Simulation summary

At the DFT-r2SCAN level, Ag$_{4}$Ca$_{5}$Ge (P4/mmm, no. 123) shows a hyperbolic bandwidth of 0.00 eV and a mean ε2 over 800–2500 nm (interband only, no Drude term) of 20.

According to DFT-r2SCAN, Y2ZrIn (P4/mmm) has a hyperbolic bandwidth of 0.00 eV and a mean ε2 over 800–2500 nm (interband only, no Drude term) of 35.

At the r2SCAN+rVV10 level, Ir$_{2}$CsSb$_{2}$ (I4/mmm, no. 139) shows a hyperbolic bandwidth of 0.08 eV and a mean ε2 over 800–2500 nm (interband only, no Drude term) of 4.4.

According to DFT-r2SCAN, In$_{3}$PdRhTi$_{3}$ (P$\bar{6}$, no. 174) has a hyperbolic bandwidth of 0.00 eV and a mean ε2 over 800–2500 nm (interband only, no Drude term) of 44.

According to DFT-r2SCAN, ordered SrGa$_{0.5}$Al$_{1.5}$ (Pmm2, no. 25) has a hyperbolic bandwidth of 0.00 eV and a mean ε2 over 800–2500 nm (interband only, no Drude term) of 17.

According to DFT-r2SCAN, BaCa2Mg3 (P4/mmm) has a hyperbolic bandwidth of 0.00 eV and a mean ε2 over 800–2500 nm (interband only, no Drude term) of 21.

According to DFT-r2SCAN, Cu$_{4}$Ni$_{3}$Ge$_{2}$ (P$\bar{6}$2m, no. 189) has a hyperbolic bandwidth of 0.00 eV and a mean ε2 over 800–2500 nm (interband only, no Drude term) of 52.

At the DFT-r2SCAN level, Pd$_{3}$MgB (Cm, no. 8) shows a hyperbolic bandwidth of 0.00 eV and a mean ε2 over 800–2500 nm (interband only, no Drude term) of 38.

At the DFT-r2SCAN level, BaSrIn2 (P4/mmm) shows a hyperbolic bandwidth of 0.00 eV and a mean ε2 over 800–2500 nm (interband only, no Drude term) of 22.

According to DFT-r2SCAN, GaCuLa$_{2}$ (P4/mmm, no. 123) has a hyperbolic bandwidth of 0.00 eV and a mean ε2 over 800–2500 nm (interband only, no Drude term) of 36.

According to DFT-r2SCAN, Zn$_{12}$Cu$_{6}$Ni (R$\bar{3}$, no. 148) has a hyperbolic bandwidth of 0.00 eV and a mean ε2 over 800–2500 nm (interband only, no Drude term) of 42.

According to DFT-r2SCAN, Sc6InAl5 (Immm) has a hyperbolic bandwidth of 0.00 eV and a mean ε2 over 800–2500 nm (interband only, no Drude term) of 22.

According to DFT-r2SCAN, Ga$_{4}$Cu$_{3}$Y (P4/mmm, no. 123) has a hyperbolic bandwidth of 0.00 eV and a mean ε2 over 800–2500 nm (interband only, no Drude term) of 32.

At the DFT-r2SCAN level, Pd$_{2}$Rh$_{3}$Ca$_{8}$ (Cmmm, no. 65) shows a hyperbolic bandwidth of 0.00 eV and a mean ε2 over 800–2500 nm (interband only, no Drude term) of 30.

According to DFT-r2SCAN, Al$_{2}$AgLa$_{8}$ (Immm, no. 71) has a hyperbolic bandwidth of 0.00 eV and a mean ε2 over 800–2500 nm (interband only, no Drude term) of 53.

According to DFT-r2SCAN, ordered BaMg$_{2}$In$_{1.5}$Al$_{0.5}$ (P$\bar{4}$m2, no. 115) has a hyperbolic bandwidth of 0.00 eV and a mean ε2 over 800–2500 nm (interband only, no Drude term) of 24.

According to DFT-r2SCAN, YScAg2 (P4/mmm) has a hyperbolic bandwidth of 0.00 eV and a mean ε2 over 800–2500 nm (interband only, no Drude term) of 26.

According to DFT-r2SCAN, Ga$_{16}$Rh$_{3}$La$_{4}$ (P4/mmm, no. 123) has a hyperbolic bandwidth of 0.00 eV and a mean ε2 over 800–2500 nm (interband only, no Drude term) of 36.

At the DFT-r2SCAN level, Ni3Zn4 (P63/m) shows a hyperbolic bandwidth of 0.00 eV and a mean ε2 over 800–2500 nm (interband only, no Drude term) of 40.

According to r2SCAN+rVV10, Y3Te2S2 (C2/m) has a hyperbolic bandwidth of 0.12 eV and a mean ε2 over 800–2500 nm (interband only, no Drude term) of 4.1.

According to DFT-r2SCAN, Li2MgPd2ZnGa2 (P-4m2) has a hyperbolic bandwidth of 0.00 eV and a mean ε2 over 800–2500 nm (interband only, no Drude term) of 17.

According to DFT-r2SCAN, AgPd$_{2}$Ca$_{2}$ (C2/c, no. 15) has a hyperbolic bandwidth of 0.00 eV and a mean ε2 over 800–2500 nm (interband only, no Drude term) of 29.

At the DFT-r2SCAN level, Zn$_{3}$Y$_{2}$Ca (P4/mmm, no. 123) shows a hyperbolic bandwidth of 0.00 eV and a mean ε2 over 800–2500 nm (interband only, no Drude term) of 23.

According to DFT-r2SCAN, Zn$_{4}$ScCa (Pmmm, no. 47) has a hyperbolic bandwidth of 0.00 eV and a mean ε2 over 800–2500 nm (interband only, no Drude term) of 36.